Computed values

formula  space group  system  functional  electron affinity (EA) [eV]
NaPSe3  No. 2  (100)-oriented surface, 5.9 Å film  PBEsol  4.12